Formula & Space group & Case & Functional & Remark & Result \\
\hline
alpha-quartz SiO2 & #154 & As substituting for Si paired with C substituting for O & HSE06 & As_Si–C_O can rearrange into a lower defect & transition level above valence band (0/-1) 5.26 eV; transition level below conduction band (0/-1) 2.52 eV \\
double perovskite TaScSr2O6 & #14 & Li substituting for Sr & r²SCAN with HSE06 band edges & - & transition level above valence band (0/-1) 0.83 eV; transition level below conduction band (0/-1) 4.27 eV \\
HfZrO4 & Pc & La on Zr's site next to Mg on Hf's site, an ordered alloy & PBE0 & the host may rearrange around La_Zr–Mg_Hf(+2); the host may rearrange around La_Zr–Mg_Hf(+1) & transition level above valence band (+2/+1) 0.83 eV \\
Bi6TeO12 & #148 & Te-on-Bi antisite defect & r²SCAN+rVV10 with HSE06 band edges & - & transition level above valence band (+1/-1) 2.16 eV; transition level below conduction band (+1/-1) 1.37 eV \\
Mg2OSe & Pmmn & F on Se's site & HSE06 & - & transition level above valence band (+1/0) 2.99 eV; transition level below conduction band (+1/0) 0.58 eV; transition level above valence band (0/-1) 3.03 eV; transition level below conduction band (0/-1) 0.54 eV \\
BaBi2B4O10 & P21/c & Be on B's site, site 4e at 0.2 0.13 0.66 & r²SCAN with HSE06 band edges & further charges may be stable & transition level above valence band (0/-1) 1.23 eV; transition level below conduction band (0/-1) 3.47 eV \\
CuAu-ordered In0.5Ga0.5P & #115 & Mg substituting for Ga & r²SCAN with HSE06 band edges & - & transition level above valence band (0/-1) 0.04 eV; transition level below conduction band (0/-1) 1.71 eV \\
ScSb3Te6 & #166 & Sc vacancy & r²SCAN+rVV10 with HSE06 band edges & - & transition level above valence band (+1/-3) 0.22 eV; transition level below conduction band (+1/-3) 0.76 eV \\
PrCsS2 & #166 & N substituting for S & r²SCAN+rVV10 with HSE06 band edges & further charges may be stable; 4f levels left out & transition level above valence band (+2/+1) 1.02 eV; transition level below conduction band (+2/+1) 1.99 eV; transition level above valence band (+1/-1) 1.05 eV; transition level below conduction band (+1/-1) 1.95 eV \\
ordered Ge0.3125Si0.6875 & #8 & As substituting for Ge, site 2a: 0.87 0 0.06 & HSE06 & - & transition level above valence band (+1/0) 1.02 eV; transition level below conduction band (+1/0) 0.03 eV \\
UPbO4 & #57 & Cl substituting for O, at (0.3, 0.09, 0.58) on a 8e lattice site & r²SCAN with HSE06 band edges & - & transition level above valence band (+1/0) 1.69 eV; transition level below conduction band (+1/0) 1.45 eV \\
CdGeAsP & #9 & Sb substituting for Ge & HSE06 & - & transition level above valence band (+1/0) 1.03 eV; transition level below conduction band (+1/0) 0.00 eV \\
TiCu2Rb2S4 & #132 & interstitial H & HSE06 & - & transition level above valence band (+1/-1) 1.71 eV; transition level below conduction band (+1/-1) 0.92 eV \\
I-WCu2S4 & #121 & W vacancy & r²SCAN+rVV10 with HSE06 band edges & further charges may be stable & transition level above valence band (0/-1) 1.58 eV; transition level below conduction band (0/-1) 0.75 eV; transition level above valence band (-1/-2) 2.26 eV; transition level below conduction band (-1/-2) 0.07 eV \\
MgCd7Te8 & F-43m & Mg vacancy & HSE06 & further charges may be stable & transition level above valence band (0/-2) 0.57 eV; transition level below conduction band (0/-2) 1.19 eV \\
BiLaOSe2 & #129 & O vacancy & r²SCAN+rVV10 with HSE06 band edges & further charges may be stable; By its imaginary polar vibration the perfect crystal would distort at 0 K, and these numbers are for the undistorted form & transition level above valence band (+2/+1) 1.01 eV; transition level below conduction band (+2/+1) 0.00 eV; transition level above valence band (+1/0) 1.01 eV; transition level below conduction band (+1/0) 0.00 eV \\